Simulation summary

crystal; space group; system; functional; result
diamond cubic Si; Fd-3m; S on Si's site next to interstitial H, charge +1, C3v symmetry; RPBE at r2SCAN's lattice; "defect bond length d_H-Si from a single-k-point calculation in the 64-site supercell 1.539 angstrom; ⟨d(S–Si)⟩ (defect S, 3 neighbors, 64-site cell, 1 k-point) 2.336 angstrom"
4H-silicon carbide; -; Si-H pair (Si_{C}–H_{i}), 4H polytype, charge -1, Cs symmetry; RPBE at r2SCAN's lattice; shortest H–Si bond length at the defect 1.575 angstrom